Calculated properties

formula	space group	method	result	measured
zirconium vanadium oxide (ZrVO<sub>4</sub>)	#13	Boltzmann equation in r2SCAN	wave-like tunneling fraction of the lattice thermal conductivity at 300 K calculated with r2SCAN 5.76 %; r2SCAN average phonon linewidth-to-frequency ratio at 300 K 1.8 %	-
LiScVO4	Imma	Boltzmann equation in r2SCAN	wave-like tunneling fraction of the lattice thermal conductivity at 300 K calculated with r2SCAN 9.23 %; r2SCAN average phonon linewidth-to-frequency ratio at 300 K 3.4 %	-
BeGeAsP	#9	Boltzmann equation in r2SCAN	wave-like tunneling fraction of the lattice thermal conductivity at 300 K calculated with r2SCAN 0.10 %; κ<sub>L</sub> anisotropy (max/min) at 300 K from the r²SCAN phonon BTE 1.10; lowest directional κ<sub>L</sub> at 300 K (r2SCAN, phonon BTE) 46.07 W m⁻¹ K⁻¹; r2SCAN average phonon linewidth-to-frequency ratio at 300 K 0.3 %; BTE-calculated mean phonon thermal conductivity κ<sub>ph</sub> at 300 K using the r²SCAN functional 47.66 W m⁻¹ K⁻¹	-
CdAlSbTe	#160	Boltzmann equation in r2SCAN	wave-like tunneling fraction of the lattice thermal conductivity at 300 K calculated with r2SCAN 0.46 %; κ<sub>L</sub> anisotropy (max/min) at 300 K from the r²SCAN phonon BTE 1.39; lowest directional κ<sub>L</sub> at 300 K (r2SCAN, phonon BTE) 7.09 W m⁻¹ K⁻¹; r2SCAN average phonon linewidth-to-frequency ratio at 300 K 0.9 %; BTE-calculated mean phonon thermal conductivity κ<sub>ph</sub> at 300 K using the r²SCAN functional 8.92 W m⁻¹ K⁻¹	-
clinopyroxene calcium magnesium disilicate	-	Boltzmann equation in r2SCAN	wave-like tunneling fraction of the lattice thermal conductivity at 300 K calculated with r2SCAN 7.13 %; κ<sub>L</sub> anisotropy (max/min) at 300 K from the r²SCAN phonon BTE 1.76; lowest directional κ<sub>L</sub> at 300 K (r2SCAN, phonon BTE) 5.95 W m⁻¹ K⁻¹; r2SCAN average phonon linewidth-to-frequency ratio at 300 K 1.2 %; BTE-calculated mean phonon thermal conductivity κ<sub>ph</sub> at 300 K using the r²SCAN functional 7.74 W m⁻¹ K⁻¹	thermal conductivity = 5.02 W/(m K) (diopside, polycrystal, 298 K, average over crystal orientations)
Zn4Ge2O7(O3)	Imm2	Boltzmann equation in r2SCAN	wave-like tunneling fraction of the lattice thermal conductivity at 300 K calculated with r2SCAN 5.28 %; κ<sub>L</sub> anisotropy (max/min) at 300 K from the r²SCAN phonon BTE 1.32; lowest directional κ<sub>L</sub> at 300 K (r2SCAN, phonon BTE) 4.52 W m⁻¹ K⁻¹; r2SCAN average phonon linewidth-to-frequency ratio at 300 K 2.5 %; BTE-calculated mean phonon thermal conductivity κ<sub>ph</sub> at 300 K using the r²SCAN functional 5.08 W m⁻¹ K⁻¹	-
nickel vanadium oxide (NiVO<sub>4</sub>)	#12	Boltzmann equation in r2SCAN	wave-like tunneling fraction of the lattice thermal conductivity at 300 K calculated with r2SCAN 6.30 %; r2SCAN average phonon linewidth-to-frequency ratio at 300 K 2.7 %	-
thallium platinum sulfide (TlPt<sub>2</sub>S<sub>3</sub>)	#164	Boltzmann equation in r2SCAN	wave-like tunneling fraction of the lattice thermal conductivity at 300 K calculated with r2SCAN 6.64 %; κ<sub>L</sub> anisotropy (max/min) at 300 K from the r²SCAN phonon BTE 8.77; lowest directional κ<sub>L</sub> at 300 K (r2SCAN, phonon BTE) 0.36 W m⁻¹ K⁻¹; r2SCAN average phonon linewidth-to-frequency ratio at 300 K 1.6 %; BTE-calculated mean phonon thermal conductivity κ<sub>ph</sub> at 300 K using the r²SCAN functional 2.19 W m⁻¹ K⁻¹	-